Simulation summary

transition-state theory with Eckart tunneling on ωB97M-V//ωB97X-D3(BJ) gives the gas-phase reaction Al(CH3)3 + B(OH)(OSiH3)2 → Al(OB(OSiH3)2)(CH3)2 + CH4 (second reactant: a molecular model of boron's hydroxyl; surface modeled: silica) (remark: not checked against measurements; overstated, as the saddle lies below the reactants) a log10 rate constant (cm3 molecule-1 s-1, 100 °C, high-P limit) of -13.8, a log10 rate constant (cm3 molecule-1 s-1, 200 °C, high-P limit) of -14.1, a log10 rate constant (cm3 molecule-1 s-1, 300 °C, high-P limit) of -14.2 and a log10 rate constant (cm3 molecule-1 s-1, 400 °C, high-P limit) of -14.3. binary-encounter-Bethe (BEB) theory on Hartree-Fock orbitals with an ωB97M-V threshold predicts that gaseous CrOBr (name: bromooxochromium) (remark: not checked against measurements; its ionization threshold is unsure; Hartree-Fock's electronic state may differ from DFT's) has a total electron impact ionisation cross-section at 70 eV of 8.31 Å², a total electron impact ionisation cross-section at 100 eV of 8.15 Å², a total electron impact ionisation cross-section at 200 eV of 6.66 Å², a total electron impact ionisation cross-section at 500 eV of 4.06 Å² and a total electron impact ionisation cross-section at 1000 eV of 2.51 Å².